{"formula": "Cd2 Nb1 O6 Ti1", "sg": "#148", "case": "gap: HSE06, wavelength: 589, thickness: 500", "xc": "r2SCAN with independent particles and HSE06's gap, where absorption reaches 1 per μm", "remark": "by direct transitions alone, 0.05 eV above the indirect gap", "photon energy at α = 1 × 10⁴ cm⁻¹ [eV]": 2.86}
{"formula": "lutetium orthoborate", "sg": "#167", "xc": "PBE0", "ε_inf": 2.87, "lowest zone-center optical phonon frequency [cm⁻¹]": 34, "highest zone-centre phonon wavenumber with the longitudinal-optical (LO) correction [cm⁻¹]": 1417}
{"formula": "tetragonal Ruddlesden–Popper La-4310", "xc": "r²SCAN", "remark": "the magnetic order is undecided", "maximum local moment m_max [Bohr magnetons]": 1.27, "magnetic polarization J [T]": 0.05, "absolute spin polarisation at the Fermi level [%]": 24, "energetic preference for ferromagnetism over the lowest-lying alternative ordering [meV per magnetic atom]": -6}
{"formula": "barium tellurite", "sg": "#148", "xc": "HSE06", "ΔE_f [eV per atom]": -1.88}
{"formula": "tin monophosphide", "sg": "#107", "xc": "r²SCAN", "ΔE_f [eV per atom]": -0.01}
{"formula": "Ga2 Li2 Nb2 O9", "sg": "#165", "xc": "HSE06", "theoretical minimum vertical gap between the valence and conduction bands [eV]": 4.63, "theoretical energy gap including spin-orbit interaction [eV]": 4.48, "mass per unit volume [g/cc]": 5.07, "energy relative to competing phases [meV/atom]": 80}
{"formula": "As1 Mo7 Nb1 Se1", "sg": "#99", "case": "spin-orbit: if heavy", "xc": "phonons alone in r2SCAN, at 300 K", "phonon-limited electrical resistivity at 300 K (r2SCAN, including any spin-orbit correction) [uOhm cm]": 41.64, "conduction-electron mean free path at 300 K calculated with r2SCAN plus any correction for spin-orbit interaction [nm]": 4.7}
{"formula": "Al1 Cr2 Ge3", "sg": "#5", "xc": "r²SCAN", "magnetic moment per atom [μB/atom]": 0.00}
{"formula": "Ca1 O6 Pt3", "sg": "#65", "case": "temperature: 300", "xc": "Boltzmann equation in PET-MAD, on a structure that the potential relaxed and DFT didn't", "off-diagonal fraction κ_OD/κ_L at 300 K (phonon Boltzmann transport, MLFF) [%]": 0.48, "relative contribution of four-phonon processes to the scattering of heat-carrying modes at 300 K, from the Boltzmann transport equation with a machine-learned potential [%]": 4.5, "phonon MFP at 50% of cumulative κ_L at 300 K from the Boltzmann transport equation with an MLIP [nm]": 162.7, "κ_lat (a axis, 300 K, MLIP-BTE) [W/mK]": 45.61, "lattice thermal conductivity along the b axis at 300 K from the Boltzmann transport equation with a machine-learning potential [W/mK]": 34.02, "lattice thermal conductivity κ_L in the c direction at 300 K from the phonon BTE with a machine learning interatomic potential [W/mK]": 53.87}
{"formula": "Al2 C5 N2 Si5", "sg": "#160", "xc": "r²SCAN", "theoretical E_g [eV]": 1.01}
{"formula": "Al3 Be4 Si1 Y4", "sg": "#187", "case": "spin-orbit: if heavy", "xc": "r2SCAN with the coupling to phonons", "electronic heat capacity coefficient calculated with r2SCAN, after any correction for spin-orbit interaction [mJ/(mol K²)]": 31.66}
{"formula": "Ca2NbO4", "sg": "Pbam", "xc": "r²SCAN", "magnetic moment per atom [μB/atom]": 0.00}